DFT results

PET-OMat-S (machine-learned potential) predicts that La5Mg4Ca (space group P4/mmm) has a Hill-averaged shear modulus GH of 15.56 GPa, an E_VRH of 39.25 GPa, an elastic tensor component C11 of 39.39 GPa, an elastic tensor component C12 of 25.28 GPa, an elastic tensor component C13 of 23.07 GPa and an elastic tensor component C33 of 29.69 GPa.
r²SCAN0 predicts that the Ag_Sn defect in SnSrO3 (space group Imma) (12.5% Ag doping) has a calculated ε(lowest unoccupied) − ε(highest occupied) of 2.317 eV, a total magnetic moment per cell of 1 μ_B and a maximum local spin moment of 0.368 μ_B.
DFT (r2SCAN) gives a neutral S-on-Se antisite (site 2 of 2) in Pb5S2Se2Te (space group Cm) (30-atom cell, from the pure elements) an E_form of 0.04 eV.
HSEsol gives a slab model of the (001) surface of MgCaF4 (ca. 8 Å thick, in the ordered crystal's own setting, outermost F sites occupied by H) a calculated lowest direct band-gap energy E_dir of 5.713 eV.
DFT (r2SCAN) gives the In_W defect (6-fold site) in a sheet of WSTe (substituted fraction x = 1/12) an ionisation energy of 4.98 eV.
optB88-vdW predicts that the Ga_Sn defect (site 3 of 3) in Sn5SrTe6 (space group C2/m) (substituted fraction x = 1/15) has a calculated largest Eg near the Fermi energy of 0.386 eV and a calculated ε(lowest unoccupied) − ε(highest occupied) of 0.000 eV.
HSE12s predicts that a double perovskite IrZnLa2O6(010) slab (8.6 Å thick) has a calculated E_gap of 1.94 eV.
r²SCAN+D3(BJ) gives a Sr2P(001) slab (space group Fd-3m) (9.3 Å thick) a near-Fermi-level density of states (DOS, window half-width ≈ 0.2 eV) of 0.559 states/eV per atom.
hybrid DFT (HSE06) gives Hf2Nb2Ta3TiC8 (space group P1) (remark: doubtful: it includes the strain energy of another functional's geometry) an E_form of -0.87 eV/atom.
TASK gives In2Po5 (space group C2/m) a reciprocal of the direction-averaged inverse hole effective mass of 0.494 m_e.
r²SCAN+rVV10 gives the Au_Ir defect in IrCr5 (space group P4/mmm) (substituted fraction x = 1/4) (remark: doubtful) a near-Fermi-level density of states (DOS, window half-width ≈ 0.4 eV) of 0.562 states/eV per atom, a near-EF spin polarization of 65.31 %, a total magnetic moment per cell of 13.68 μ_B and a maximum local spin moment of 2.832 μ_B.
DFT (PBEsol) gives the S_Se defect (3-fold site) in a sheet of As2Se3 (substituted fraction x = 1/27) an ionisation energy of 5.30 eV.
r²SCAN-L gives a neutral B-on-As antisite in Nb5B2As (space group Fmmm) (32-atom cell, from the pure elements) (remark: doubtful: it includes the strain energy of another functional's geometry) an E_form of 1.25 eV.
HISS gives Al3AgAsPTe2 (space group I212121) a reciprocal of the direction-averaged inverse hole effective mass of 0.625 m_e.
PBEsol+SOC gives the (10-10) surface of EuHgPb (space group P63mc) (4.3 Å film) a surface energy σ of 0.81 J m-2.
MS-B86bl gives SnGa3Ni4Sr2 (space group C222) a near-Fermi-level density of states (DOS, window half-width ≈ 0.4 eV) of 0.586 states/eV per atom.
DFT (LDA) gives ZrTiTa3Si4 (space group P21) a near-Fermi-level density of states (DOS, window half-width ≈ 0.4 eV) of 0.410 states/eV per atom.
DFT (r2SCAN) predicts that Rh2SmB2C (space group I4/mmm) has a volume of 12.5 Å³/atom.
hybrid DFT (HSE06) predicts that Ag substituting for Ir in SrIrNi (space group Imma) (1 in 12) has a near-Fermi-level density of states (DOS, window half-width ≈ 0.4 eV) of 0.458 states/eV per atom.
hybrid DFT (HSE06) gives a Hf2MgC(11-20) slab (space group R-3m) (8.1 Å thick) a calculated E_gap of 0.00 eV.
DFT (PBEsol) predicts that Ge9C (space group R3m) has a near-Fermi-level density of states (DOS, window half-width ≈ 0.2 eV) of 0.080 states/eV per atom.
hybrid DFT (HSE06) predicts that a slab model of the (001) surface of In5Ir2 (approximately 11 Å thick) has a near-Fermi-level density of states (DOS, window half-width ≈ 0.2 eV) of 0.293 states/eV per atom.
DFT (r2SCAN) gives the Mn_Ta defect in TaTe4 (space group C2/c) (substituted fraction x = 1/6) (remark: doubtful: it includes the strain energy of another functional's geometry) a substitution energy of 1.11 eV.
rVV10 gives a free-standing 2D crystal of ZrS2Br2 (space group C2/m) (N = 2 layers) a cleavage energy of 0.28 J m-2.